Calculated properties

Within hybrid DFT (HSE06), a (100)-oriented surface of calcium aluminum telluride CaAl2Te4 (space group I422, #97) (thickness t = 4.0 Å) is found to have a surface energy of 0.15 J/m2.

Within DFT-PBEsol, Ni2SeTe2(001) (space group P-1, #2) (thickness t = 14.9 Å) is found to have a work function of 4.73 eV.